{"compound": "Ti2Ir2CoCuAl2", "space_group": "P-4m2", "system": "neutral Cu-on-Al antisite, 32-atom cell, from the pure elements", "method": "r²SCAN", "formation energy [eV]": 1.76}